Simulation summary

At the DFT-r2SCAN level, Cd₃S₂Te in Fdd2, orthorhombic shows a formation energy per atom of -0.7 eV/atom. At the DFT-PBEsol level, ZrInSeS in R3m, rhombohedral shows a formation energy per atom of -1.1 eV/atom.